Calculated properties

Formula & Method & dTS(Zr-C), breaking bond [Å] & Magnitude of the imaginary frequency at the transition state in the rigid-slab approximation [cm^-1] & net Bader charge on the adsorbate in the activated complex [e] & ΔE_ZPE‡ for the forward reaction [eV] \\
\hline
Zr(CH3C(CH2)CH3)F3* → ZrF3* + CH3C(CH2)CH3* on the Al-terminated D0_23-ZrAl3(110) surface & rev-vdW-DF2 & 3.66 & 145 & -1.62 & -0.03 \\